Simulation summary

* NiWO4 (P21/c), (001) face, 5.0 Å slab: PBEsol+U (remark: doubtful: it includes the strain energy of another functional's geometry) surface formation energy 1.06 J/m2
* SrLa2 (P-3m1), (10-11) face, 18.6 Å slab: r²SCAN surface formation energy 0.60 J/m2
* InAlTe3 (Cc), (010) surface, 19.3 Å film: r²SCAN surface formation energy 0.33 J/m2
* VNi2Ga (I4/mmm), (100) surface, 3.9 Å film: DFT-LDA (remark: doubtful: it includes the strain energy of another functional's geometry) surface formation energy 2.18 J/m2
* BaAg4Sb2 (P42/mnm), (001) surface, 11.2 Å film: vdW-DF2 (remark: doubtful: it includes the strain energy of another functional's geometry) surface formation energy 0.55 J/m2
* Mg2CdTe3 (Cc), (010) surface, 20.5 Å film: GGA-PBEsol surface formation energy 0.32 J/m2
* ZrSi2 (Cmcm), (100) surface, 3.7 Å film: HSE12s (remark: doubtful: it includes the strain energy of another functional's geometry) surface formation energy 2.11 J/m2
* TaAu5 (C2/m), (100) face, 11.9 Å slab: r²SCAN+rVV10 surface formation energy 1.34 J/m2
* SnGeO4 (C2/m), (001) surface, 7.4 Å film: HSE surface formation energy 0.55 J/m2
* V4Cr5 (I4/mmm), (110) face, 12.2 Å slab: PET-OMat-S (machine-learned potential) surface formation energy 2.82 J/m2
* Mg3YSc3 (P63/m), (0001) surface, 13.1 Å film: HSE (remark: doubtful: it includes the strain energy of another functional's geometry) surface formation energy 1.07 J/m2
* YScCu2O4 (P-3m1), (11-20) face, 8.4 Å slab: DFT-LDA (remark: doubtful: it includes the strain energy of another functional's geometry) surface formation energy 1.12 J/m2